{"formula": "amorphous SiO2 with 4.1 OH per nm²", "case": "reaction PhCOOH → C7H5O2* + H* (by O-H scission, opening one of the surface's Si-O bonds; PhCOOH = benzoic acid), 1.45 nm² cell", "xc": "ωB97M-V//r2SCAN+rVV10", "remark": "r2SCAN+rVV10 missed its lab check on barriers; one patch of a glass that a learned potential made; the slab has a lower form", "activation barrier (from the adsorbed state) [eV]": 1.27, "transition-state energy (relative to the separated reactants) [eV]": -0.15}
{"formula": "OH-terminated amorphous HfO₂ (6.7 OH/nm²)", "case": "reaction O-H* + HfCl4 → O-HfCl3* + HCl (first ligand exchange), periodic surface cell, 1.19 nm²", "xc": "ωB97M-V//r2SCAN+rVV10", "remark": "r2SCAN+rVV10 missed its lab check on barriers; one patch of a glass that a learned potential made", "activation barrier (from the adsorbed state) [eV]": 1.32, "transition-state energy (relative to the separated reactants) [eV]": -1.69, "reverse barrier (from the adsorbed products) [eV]": 0.22, "overall barrier (largest rise from any state to a later one, desorption included) [eV]": 1.36}
{"formula": "Si0.5Ge0.5(100)-(2×1), with one F on each dimer atom", "case": "etch step (*Ge)(*Si)SiF2 + HF(g) → (*Ge)SiF3 + *SiH (HF breaking the Si-Si back bond; once the site has reacted with 1 F2), at the Si that starts bonded to F at 1.59, F at 1.59, Si at 2.34 and Ge at 2.38 Å, whose 2.34 Å bond breaks, 1.22 nm² cell", "xc": "rev-vdW-DF2//r2SCAN+rVV10", "remark": "r2SCAN+rVV10 missed its lab check on barriers; one random arrangement of the alloy", "activation barrier (from the adsorbed state) [eV]": 1.43, "transition-state energy (relative to the separated reactants) [eV]": 1.00, "reverse barrier [eV]": 2.10}
{"formula": "bare Cu2O(111)", "case": "ligand transfer O* + SF4 → O-SF3* + F*, which hands F to a top Cu atom (originally bonded to 1 O), 1.24 nm² cell", "xc": "HSE06-D3(BJ)//r2SCAN+rVV10", "remark": "not checked against measurements; a barrierless path may exist; much of the barrier may be the way back from a partly reacted state", "activation barrier (from the adsorbed state) [eV]": 0.86, "transition-state energy (relative to the separated reactants) [eV]": -0.08}
{"formula": "amorphous ZrSiO4", "case": "reaction Si-O + H2O → Si-OH + H-O of one molecule with one Si-O bond, at the bond with the lowest transition state found", "xc": "r2SCAN+rVV10", "remark": "barely checked against measurements; a learned potential made the glass; probably about 0.2 eV too low, to judge by coupled cluster on molecules; the search is unsure in glasses with a metal; includes the molecule's move from another atom, where it may react more easily", "activation barrier (from the molecule's lowest state beside the bond) [eV]": 0.72}
{"formula": "ScF3(100) at its fivefold site", "case": "ligand transfer F* + AlCl(CH3)2 → CH3* + AlFCl(CH3), which hands CH3 to a top Sc atom (originally bonded to 5 F), 1.62 nm² cell", "xc": "RPBE//r2SCAN+rVV10", "remark": "r2SCAN+rVV10 missed its lab check on barriers; a higher saddle may lie on the way; a lower path may exist; the barrier may be largely the molecule's release from another site", "activation barrier (from the adsorbed state) [eV]": 0.98, "transition-state energy (relative to the separated reactants) [eV]": 0.09, "reverse barrier (from the adsorbed products) [eV]": 0.25}
{"formula": "CuCl(110) surface", "case": "ligand transfer Cl* + Hacac → acac* + HCl, which hands acac to a top Cu atom (originally bonded to 3 Cl), 1.60 nm^2 surface supercell", "xc": "rev-vdW-DF2//r2SCAN+rVV10", "remark": "r2SCAN+rVV10 missed its lab check on barriers; a lower path may exist; the whole slab distorted, so it may not be the real surface", "activation barrier (from the adsorbed state) [eV]": 1.45, "transition-state energy (relative to the separated reactants) [eV]": 0.75, "reverse barrier (from the adsorbed products) [eV]": 0.01}
{"formula": "amorphous Si₃N₄ with 4.3×10¹⁴ cm⁻² NH₂ and 4.3×10¹⁴ cm⁻² NH", "case": "reaction NH2* + phenol → OPh* + NH3, simulation cell cross-section 1.16 nm²", "xc": "r2SCAN+rVV10", "remark": "this method missed its lab check on barriers; its edge-sharing tetrahedra may be unusually reactive; one patch of a glass that a learned potential made; the slab has a lower form", "activation barrier (from the adsorbed state) [eV]": 1.25, "transition-state energy (relative to the separated reactants) [eV]": 0.14}
{"formula": "Si(100) (2×1) surface with two H per dimer, one on each dimer atom", "case": "reaction Si-H* + MgCp2 → Si-Mg(C5H5)* + CpH (ligand exchange on a hydrogen-ended surface), periodic surface cell, 1.18 nm²", "xc": "HSE06-D3(BJ)//r2SCAN+rVV10", "remark": "not checked against measurements", "activation barrier (from the adsorbed state) [eV]": 1.31, "transition-state energy (relative to the separated reactants) [eV]": 0.69, "reverse barrier (from the adsorbed products) [eV]": 0.68, "overall barrier (largest rise from any state to a later one, desorption included) [eV]": 1.31}
{"formula": "amorphous Si₃₆N₂₂C₂₈H₅₄ (SiCN:H, [H] = 39 at.%)", "case": "reaction Si-N + H2S → Si-SH + H-N of one molecule with one Si-N bond, mean of representative bonds, n = 3", "xc": "PBE0-D3(BJ) on r2SCAN+rVV10 geometries", "remark": "barely checked against measurements; the glass is a bond-switching model; probably about 0.2 eV too low, to judge by coupled cluster on molecules; many such bonds gave no path; at some sites the attacked bond doesn't fully break", "activation barrier (from the molecule's lowest state beside the bond) [eV]": 1.70}
{"formula": "amorphous Si₂N₂O (1.7 NH₂/nm², 3.4 OH/nm², 3.4 NH/nm²)", "case": "reaction O-H* + HfCp(NMe2)3 → O-Hf(NMe2)3* + CpH (HfCp(NMe2)3 = (cyclopentadienyl)tris(dimethylamido)hafnium), simulation cell cross-section 1.18 nm²", "xc": "ωB97M-V//r2SCAN+rVV10", "remark": "r2SCAN+rVV10 missed its lab check on barriers; its edge-sharing tetrahedra may be unusually reactive; one patch of a glass that a learned potential made; the slab has a lower form", "activation barrier (from the adsorbed state) [eV]": 1.11, "transition-state energy (relative to the separated reactants) [eV]": 0.08}
{"formula": "H/Ge(100)-(2×1) at one H per dimer atom", "case": "reaction Ge-H* + SiMe3(NMe2) → Ge-SiMe3* + HNMe2 (SiMe3(NMe2) = (dimethylamino)trimethylsilane), simulation cell cross-section 1.28 nm²", "xc": "optB88-vdW//r2SCAN+rVV10", "remark": "r2SCAN+rVV10 missed its lab check on barriers", "activation barrier (from the adsorbed state) [eV]": 0.76, "transition-state energy (relative to the separated reactants) [eV]": 0.15}
{"formula": "amorphous Al2O3 with 7.2 OH per nm²", "case": "reaction HexSH → C6H13S* + H* (by S-H scission; HexSH = hexanethiol), 1.11 nm² cell", "xc": "r2SCAN+rVV10", "remark": "this method missed its lab check on barriers; crowded by its periodic images; one patch of a glass that a learned potential made; the slab has a lower form", "activation barrier (from the adsorbed state) [eV]": 0.79}
{"formula": "otherwise H-covered Si(001)-2×1, with one As atom in the nearest like top site that isn't bonded to the site", "case": "reaction Cl* + H* → HCl(g) (recombinative desorption) at the two atoms of one dimer (Si-Cl and Si-H), no H on As, 2.36 nm² cell", "xc": "rev-vdW-DF2//r2SCAN+rVV10", "remark": "r2SCAN+rVV10 missed its lab check on barriers; the saddle may be that of another motion", "activation barrier [eV]": 2.56, "reverse barrier (from the adsorbed products) [eV]": 0.07, "overall barrier (largest rise from any state to a later one, desorption included) [eV]": 2.80}
{"formula": "bare Si(001)-2×1 surface", "case": "reaction Sn (second layer) + Si (top layer) → Sn (top layer) + Si (second layer) (direct exchange between the top two layers; the two bonded atoms swap places directly, with no adatom or vacancy to help), periodic surface cell, 2.36 nm²", "xc": "r2SCAN+rVV10", "remark": "not checked against measurements; a bare dimer is flat rather than buckled in some state", "activation barrier [eV]": 1.12, "reverse barrier [eV]": 1.57}
{"formula": "otherwise clean Si(001)-2×1 with one P atom substituted at the nearest equivalent top-layer site that is not bonded to the site", "case": "reaction SiH3* → SiH2* + H* (decomposition of an adsorbed fragment; the group's H moves to a surface Si atom that is three or more bonds from its site, and its Si atom bonds to a surface Si atom that is two bonds from its site) at the two atoms of one dimer (Si-SiH3 and Si-H), periodic surface cell, 2.36 nm²", "xc": "HSE06-D3(BJ)//r2SCAN+rVV10", "remark": "r2SCAN+rVV10 missed its lab check on barriers; a bare dimer is flat rather than buckled in some state", "activation barrier [eV]": 1.07, "reverse barrier [eV]": 1.62}
{"formula": "unmodified α-MoO₃(010) surface", "case": "ligand transfer O* + SOCl2 → O-SOCl* + Cl*, which hands Cl to a top Mo atom (originally bonded to 6 O), 1.29 nm^2 surface supercell", "xc": "HSE06-D3(BJ)//r2SCAN+rVV10", "remark": "not checked against measurements; a lower path may exist; the slab may be too thin", "activation barrier (from the adsorbed state) [eV]": 2.17, "transition-state energy (relative to the separated reactants) [eV]": 1.86, "reverse barrier [eV]": 0.43, "overall barrier (largest rise from any state to a later one) [eV]": 2.17}
{"formula": "Nb(110) at a terrace loading of 0.8 F/nm²", "case": "etch step *NbF2 + *F → NbF3(g) (the Nb is an adatom, and takes F from the terrace), 1.23 nm^2 surface supercell", "xc": "RPBE//r2SCAN+rVV10", "remark": "not checked against measurements", "activation barrier [eV]": 0.59, "reverse barrier (from an intermediate) [eV]": 0.41}
{"formula": "Cl-covered Si₀.₇₅Ge₀.₂₅(001) 2×1 surface, epitaxially strained by −1.0% to match Si", "case": "reaction H2(g) + Cl* → H* + HCl(g) (exchange with a surface group; the two bonds swap partners) at a surface Si atom, periodic surface cell, 2.36 nm²", "xc": "RPBE//r2SCAN+rVV10", "remark": "not checked against measurements; one random arrangement of the alloy", "activation barrier (from the adsorbed state) [eV]": 2.32, "transition-state energy (relative to the separated reactants) [eV]": 2.33, "reverse barrier (from the adsorbed products) [eV]": 1.82}
{"formula": "bare Cu(111) surface", "case": "reaction BuCCH → C6H9* + H* (by C-H scission; BuCCH = 1-hexyne), simulation cell cross-section 0.88 nm²", "xc": "rev-vdW-DF2//r2SCAN+rVV10", "remark": "r2SCAN+rVV10 missed its lab check on barriers", "activation barrier (from the adsorbed state) [eV]": 1.58, "transition-state energy (relative to the separated reactants) [eV]": 0.03}
{"formula": "bare Ru(0001) surface", "case": "reaction C2H5O* → C2H5* + O* at a full inhibitor layer of ethanol (bound by EtOH → C2H5O* + ½ H2; 5.7 per nm²), simulation cell cross-section 1.57 nm²", "xc": "r2SCAN+rVV10", "remark": "this method missed its lab check on layers' densities and losses; the reference surface relaxed to a lower form", "activation barrier [eV]": 1.47}
{"formula": "bare monoclinic WO3(001)", "case": "reaction SiMe3(NMe2) → SiMe3* + NMe2* (dissociative adsorption), 1.08 nm² cell", "xc": "r2SCAN+rVV10", "remark": "this method missed its lab check on barriers; the path was followed in a higher electronic state", "activation barrier (from the adsorbed state) [eV]": 1.58, "transition-state energy (relative to the separated reactants) [eV]": 0.61, "overall barrier (largest rise from any state to a later one) [eV]": 1.58}
{"formula": "bare W(110)", "case": "reaction BuPO3H2 → O2P(OH)Bu* + H* (by O-H scission; BuPO3H2 = butylphosphonic acid), 1.13 nm² cell", "xc": "r2SCAN+rVV10", "remark": "this method missed its lab check on barriers", "activation barrier (from the adsorbed state) [eV]": 0.06, "transition-state energy (relative to the separated reactants) [eV]": -1.95}
{"formula": "AlN(0001), with NH2 on three in four of the top Al atoms and NH3 on the rest", "case": "reaction N-H* + HfCp2Cl2 → N-Hf(C5H5)Cl2* + CpH (with that N pulled off the surface, so that the unit has no bond to the surface; HfCp2Cl2 = dichlorobis(cyclopentadienyl)hafnium), 1.00 nm² cell", "xc": "optB88-vdW//r2SCAN+rVV10", "remark": "r2SCAN+rVV10 missed its lab check on barriers; a higher saddle may lie on the way; a lower path may exist; the polar slab has an unscreened field", "activation barrier (from the adsorbed state) [eV]": 2.78, "transition-state energy (relative to the separated reactants) [eV]": 1.91}
{"formula": "NiCl₂(101̄4) surface", "case": "ligand transfer Cl* + Al(CH3)3 → CH3* + AlCl(CH3)2, which hands CH3 to a top Ni atom (originally bonded to 5 Cl), 1.44 nm^2 surface supercell", "xc": "RPBE//r2SCAN+rVV10", "remark": "r2SCAN+rVV10 missed its lab check on barriers; a lower path may exist; its electronic state is in doubt; no saddle was found; the product has a lower form", "activation barrier (from the adsorbed state) [eV]": 0.01, "overall barrier (largest rise from any state to a later one, desorption included) [eV]": 0.07}
{"formula": "hydroxylated β-Ga₂O₃(010) with a terminal-OH coverage of 5.8 per nm² and a bridging-OH coverage of 5.8 per nm²", "case": "reaction O-H* + InMe2(dmp) → O-InMe(dmp)* + CH4 (first ligand exchange; dmp = 3-dimethylaminopropyl), periodic surface cell, 1.37 nm²", "xc": "HSE06-D3(BJ)//r2SCAN+rVV10", "remark": "r2SCAN+rVV10 missed its lab check on barriers; a higher saddle may lie on the way; a lower path may exist", "activation barrier (from the adsorbed state) [eV]": 0.76, "transition-state energy (relative to the separated reactants) [eV]": -0.16, "overall barrier (largest rise from any state to a later one, desorption included) [eV]": 0.76}
{"formula": "bare TiN(100)", "case": "reaction MoO2Br2 → MoO2Br* + Br*, 1.16 nm² cell", "xc": "rev-vdW-DF2//r2SCAN+rVV10", "remark": "r2SCAN+rVV10 missed its lab check on barriers", "activation barrier (from the adsorbed state) [eV]": 0.67, "transition-state energy (relative to the separated reactants) [eV]": -3.48}
{"formula": "a-Al₂SiO₅", "case": "reaction Si-O + HF → Si-F + H-O of one molecule with one Si-O bond, mean of representative bonds, n = 2", "xc": "PBE0-D3(BJ) on r2SCAN+rVV10 geometries", "remark": "barely checked against measurements; a learned potential made the glass; probably about 0.2 eV too low, to judge by coupled cluster on molecules; the search is unsure in glasses with a metal; the molecule may have easier ways to react; includes the molecule's move from another atom, where it may react more easily", "activation barrier (from the molecule's lowest state beside the bond) [eV]": 1.34}
{"formula": "five-coordinate site of α-AlF₃(011̄2)", "case": "ligand transfer F* + Sn(acac)2 → acac* + SnF(acac), which hands acac to a top Al atom (originally bonded to 5 F), 1.92 nm^2 surface supercell", "xc": "rev-vdW-DF2//r2SCAN+rVV10", "remark": "r2SCAN+rVV10 missed its lab check on barriers; a higher saddle may lie on the way; a lower path may exist; the saddle covers only a later part of the step; the saddle may be that of another motion", "activation barrier (from the start of the path) [eV]": 0.31, "transition-state energy (relative to the separated reactants) [eV]": -1.56, "overall barrier (largest rise from any state to a later one, desorption included) [eV]": 0.90}
{"formula": "bare Mo(110)", "case": "reaction SiMe3* → SiMe2* + Me* (further dissociation; following SiMe3(NMe2) → SiMe3* + NMe2*; the grafted Si is bonded to three Mo of the surface), 1.12 nm² cell", "xc": "rev-vdW-DF2//r2SCAN+rVV10", "remark": "not checked against measurements", "activation barrier [eV]": 0.49, "reverse barrier [eV]": 0.42}
{"formula": "clean CoSi₂(111) surface with Si-Co-Si trilayer termination", "case": "reaction H2 → H* + H*, simulation cell cross-section 1.10 nm²", "xc": "rev-vdW-DF2//r2SCAN+rVV10", "remark": "r2SCAN+rVV10 missed its lab check on barriers", "activation barrier (from the adsorbed state) [eV]": 0.48, "transition-state energy (relative to the separated reactants) [eV]": 0.41}
{"formula": "bilayer-stepped 4H-SiC(0001̄), otherwise H-saturated", "case": "reaction PH2* → PH* + H* (decomposition of an adsorbed fragment; the group's H moves to a surface Si atom that is two bonds from its site) at two neighbouring atoms of a step's edge (Si-PH2 and bare Si), periodic surface cell, 2.62 nm²", "xc": "RPBE//r2SCAN+rVV10", "remark": "r2SCAN+rVV10 missed its lab check on barriers", "activation barrier [eV]": 0.39, "reverse barrier [eV]": 0.58}